Computed values

1. the reaction SiH(CH3)2* → SiHCH3* + CH3* on Mo(110): harmonic transition-state theory on RPBE//rev-vdW-DF2 log10 k_fwd (s⁻¹) at 200 °C 7.2, log10 k_fwd (s⁻¹) at 300 °C 8.2, log10 k_fwd (s⁻¹) at 400 °C 8.9, log10 of the backward rate constant in site⁻¹ s⁻¹ at 300 °C and unit coverages 2.3
2. *CH3C(CH2)O → *CH3C(CH)O + *H over Ru(0001): harmonic transition-state theory on RPBE//rev-vdW-DF2 log10 k_fwd (s⁻¹) at 200 °C 12.3, log10 k_fwd (s⁻¹) at 300 °C 12.6, log10 k_fwd (s⁻¹) at 400 °C 12.7, log10 of the backward rate constant in site⁻¹ s⁻¹ at 300 °C and unit coverages 6.3